Compound & Space group & System & Functional & Result \\
\hline
Co$_{5}$Al$_{3}$ & Cmmm & (010) surface plane, Co$_{3}$Al-terminated, with Co$_{2}$Al$_{2}$ beneath and, on the other side, Co$_{2}$Al$_{2}$-terminated, with Co$_{3}$Al beneath & DFT (r2SCAN) & mean E$_{surf}$ 2.30 J m⁻²; mean tensile surface stress averaged over in-plane directions 2.2 N/m \\
CuCr$_{2}$Se$_{4}$ & Fd$\bar{3}$m & (111) surface plane, Cr-terminated, with Cu beneath and, on the other side, Cu-terminated, with 3 Se beneath & DFT (r2SCAN) & mean E$_{surf}$ 0.82 J m⁻²; mean tensile surface stress averaged over in-plane directions -0.5 N/m \\
HfRuIrGa & F$\bar{4}$3m & (111) surface plane, Ru-terminated, with Hf beneath and, on the other side, Ga-terminated, with Ir beneath & DFT (r2SCAN) & mean E$_{surf}$ 2.86 J m⁻²; mean tensile surface stress averaged over in-plane directions 1.3 N/m \\
Sr2NiPt3Al4 & P-4m2 & (100) surface, ending in SrPt2Al2 over SrNiPtAl2 and, on the other side, ending in SrNiPtAl2 over SrPt2Al2 & DFT (r2SCAN) & mean E$_{surf}$ 1.13 J m⁻²; mean tensile surface stress averaged over in-plane directions 1.0 N/m \\
Sb$_{8}$S$_{9}$ & R$\bar{3}$m & (0001) surface plane, Sb-terminated, with Sb beneath and, on the other side, S-terminated, with Sb, S, Sb, S, S, Sb, S, Sb, S and S beneath & r²SCAN+rVV10 & mean E$_{surf}$ 0.16 J m⁻²; E$_{cleav}$ 19.8 meV/Å^2; mean tensile surface stress averaged over in-plane directions 0.6 N/m \\
Ta$_{7}$Fe$_{6}$ & R$\bar{3}$m & (10$\bar{1}$1) surface plane, Ta-terminated, with 2 Fe beneath and, on the other side, Ta-terminated, with Fe beneath & DFT (r2SCAN) & mean E$_{surf}$ 2.91 J m⁻²; mean tensile surface stress averaged over in-plane directions 2.6 N/m \\
Y$_{3}$Mg$_{2}$Ir$_{2}$PtZn & Amm2 & (011) surface plane, Zn-terminated, with Ir beneath and, on the other side, YMgPt-terminated, with Mg beneath & DFT (r2SCAN) & mean E$_{surf}$ 1.32 J m⁻²; mean tensile surface stress averaged over in-plane directions 0.6 N/m \\
Mn$_{2}$Sb$_{3}$Te & Pm & (101) surface plane, Sb-terminated, with 2 Mn, Sb and Sb beneath and, on the other side, Te-terminated, with Sb beneath & DFT (r2SCAN) & mean E$_{surf}$ 0.73 J m⁻²; mean tensile surface stress averaged over in-plane directions 0.7 N/m \\
V$_{3}$B$_{2}$ & P4/mbm & (110) surface plane, V-terminated, with 2 V beneath and, on the other side, B-terminated, with V$_{2}$B$_{2}$ beneath & DFT (r2SCAN) & mean E$_{surf}$ 4.08 J m⁻²; mean tensile surface stress averaged over in-plane directions 3.1 N/m \\
NiSi$_{3}$P$_{3}$ & P2$_{1}$ & (010) surface plane, P-terminated, with 2 P beneath and, on the other side, Si-terminated, with Si and 2 Si beneath & DFT (r2SCAN) & mean E$_{surf}$ 0.70 J m⁻²; mean tensile surface stress averaged over in-plane directions 0.9 N/m \\
SmRh2B2C & I4/mmm & (001) surface, ending in SmC over B and, on the other side, ending in B over 2 Rh & DFT (r2SCAN) & mean E$_{surf}$ 1.99 J m⁻²; mean tensile surface stress averaged over in-plane directions 1.4 N/m \\
Sr5Rh14B10 & Fmmm & (010) surface, ending in 5 B over 10 Rh and, on the other side, ending in Sr5Rh4 over 5 B & DFT (r2SCAN) & mean E$_{surf}$ 1.82 J m⁻²; mean tensile surface stress averaged over in-plane directions 1.0 N/m \\
Ni$_{2}$FeO$_{4}$ & Fd$\bar{3}$m & (111) surface plane, terminated by 2 O (out of 3 O), with Fe beneath and, on the other side, terminated by O (out of 3 O), with O beneath & DFT (r2SCAN) & mean E$_{surf}$ 1.94 J m⁻²; mean tensile surface stress averaged over in-plane directions 2.8 N/m \\
HfFe$_{6}$Ga$_{6}$ & Immm & (011) surface plane, terminated by 2 Fe, with 2 Ga beneath and, on the other side, terminated by 2 Ga, with Fe beneath & DFT (r2SCAN) & mean E$_{surf}$ 1.92 J m⁻²; mean tensile surface stress averaged over in-plane directions 1.7 N/m \\
RuZn$_{3}$ & I4/mmm & (101) surface plane, Zn-terminated, with Zn, Zn and Ru beneath and, on the other side, Zn-terminated, with Zn and Ru beneath & DFT (r2SCAN) & mean E$_{surf}$ 1.76 J m⁻²; mean tensile surface stress averaged over in-plane directions 1.8 N/m \\
Sc3Co2Si4 & C2/m & (100) surface, ending in Si over Sc and, on the other side, ending in Sc over Si & DFT (r2SCAN) & mean E$_{surf}$ 1.63 J m⁻²; mean tensile surface stress averaged over in-plane directions 1.0 N/m \\
Ni$_{5}$Ga$_{3}$ & Cmmm & (110) surface plane, Ni-terminated, with Ga beneath and, on the other side, NiGa-terminated, with Ni beneath & DFT (r2SCAN) & mean E$_{surf}$ 1.88 J m⁻²; mean tensile surface stress averaged over in-plane directions 2.6 N/m \\
HoRh$_{2}$Ge$_{2}$ & I4/mmm & (101) surface plane, Rh-terminated, with Ge beneath and, on the other side, Ho-terminated, with Rh beneath & DFT (r2SCAN) & mean E$_{surf}$ 1.69 J m⁻²; mean tensile surface stress averaged over in-plane directions 1.0 N/m \\
ScRh3Si7 & R-3c & (10-11) surface, ending in Si over RhSi and Si and, on the other side, ending in Si over RhSi and Sc & DFT (r2SCAN) & mean E$_{surf}$ 1.61 J m⁻²; mean tensile surface stress averaged over in-plane directions 1.1 N/m \\
CdZnTeSe & Cc & (20$\bar{1}$) surface plane, ZnTe-terminated, with CdSe beneath and, on the other side, CdSe-terminated, with ZnTe beneath & r²SCAN+rVV10 & mean E$_{surf}$ 0.45 J m⁻²; mean tensile surface stress averaged over in-plane directions 0.3 N/m \\
TaNi$_{4}$Pd & F$\bar{4}$3m & (111) surface plane, Pd-terminated, with Ni beneath and, on the other side, terminated by 3 Ni, with Ta beneath & DFT (r2SCAN) & mean E$_{surf}$ 2.55 J m⁻²; mean tensile surface stress averaged over in-plane directions 2.4 N/m \\
MgHg3Te4 & Pmn21 & (100) surface, ending in MgHgTe2 over Hg2Te2 and, on the other side, ending in Hg2Te2 over MgHgTe2 & r²SCAN+rVV10 & mean E$_{surf}$ 0.27 J m⁻²; mean tensile surface stress averaged over in-plane directions 0.3 N/m \\
TaMn$_{2}$ Laves phase & - & (0001) surface plane, Ta-terminated, with Mn beneath and, on the other side, terminated by 3 Mn, with Ta beneath & DFT (r2SCAN) & mean E$_{surf}$ 2.84 J m⁻²; mean tensile surface stress averaged over in-plane directions 1.3 N/m \\
SrAs$_{3}$ & C2/m & (11$\bar{1}$) surface plane, terminated by half a plane of As, with As and As beneath and, on the other side, terminated by half a plane of As, with Sr beneath & r²SCAN+rVV10 & mean E$_{surf}$ 0.81 J m⁻²; mean tensile surface stress averaged over in-plane directions 0.8 N/m \\